Simulation summary

Compound, System, Functional, Remark, Result
(101)-oriented α-cristobalite SiO2 with a single-silanol surface concentration of 4.9 × 10¹⁴ cm⁻², "Ga atom (bonded to 3 C, and to O of the surface) of intact adsorbed GaEt3, θ = 0.61 nm⁻²", r2SCAN ΔSCF on r2SCAN+rVV10 geometries, not checked against measurements, core-level Ga 2p3/2 binding-energy shift (relative to Ga bonded to 3 C in gaseous GaEt3) -1.14 eV; initial-state part of the Ga 2p3/2 shift (relative to Ga bonded to 3 C in gaseous GaEt3) -0.49 eV; final-state (screening) part of the Ga 2p3/2 shift (relative to Ga bonded to 3 C in gaseous GaEt3) -0.65 eV
"a-InGaZnO4 (low density, 5.24 g/cc)", "In atom (bonded to 6 O at 2.06 to 2.32 Å), pristine, quenched model 3", HSE06 on r2SCAN geometries, "such values missed their lab check, which had only other elements; a learned potential made the glass", quadrupole coupling C_Q of ¹¹⁵In -119 MHz